1. gaseous MoCl(NCMe), name: (acetonitrile)chloromolybdenum: ωB97M-V//ωB97X-D3(BJ) (remark: a ground state's spin is unsure) electronic energy of the quartet relative to the sextet 0.07 eV
2. Ti(NH3)F2(a) → Ti(NH3)F(a) + F(a) on TiN(100)-N/Ti: harmonic transition-state theory on optB88-vdW//rev-vdW-DF2 (remark: the same calculation in rev-vdW-DF2 missed its lab check on barriers) log10 of the forward rate constant in s⁻¹ (200 °C) -1.7, log10 of the forward rate constant in s⁻¹ (300 °C) 0.8, log10 of the forward rate constant in s⁻¹ (400 °C) 2.6, log10 of the backward rate constant in s⁻¹ (300 °C, per site at unit coverages) 12.2